First-principles data

Al4GeP3(3 3 1) surface (P-43m, no. 215); r2SCAN; surface energy per unit area 0.84 J/m2